First-principles data

Crystal	Space group	Case	Theory	Remark	Result
PbSi2Ge3	Imm2	-	DFT-r2SCAN	doubtful: it includes the strain energy of another functional's geometry	heat of formation 0.13 eV per atom
ordered W0.5Mo0.5SeTe	P3m1	neutral V_Te center (next to 3 Mo), 24-atom cell	r2SCAN+rVV10	-	average outward displacement of the defect's nearest neighbors -0.054 Å; largest displacement of a host atom 0.081 Å